Simulation summary

crystal & space group & functional & theoretical smallest direct gap [eV] \\
\hline
RhS2O6F2 & P-1 & hybrid DFT (HSE06) & 3.45 \\